Task: estimate the r2SCAN result for the SrBe₂WN₄(101̄0) surface [P31c].
Answer: surface formation energy 0.96 J m-2

Q: What does r2SCAN give for the Mg₂Ta₂Mo₃N₈(113) surface [Cmcm]?
A: The surface formation energy is 2.38 J m-2.